First-principles data

We ran SG4 on the (101) surface of Ti4IrRh (P4/mmm) (11.6 Å film) and found that its density of states within about 0.2 eV of the Fermi level is 0.818 states/eV per atom.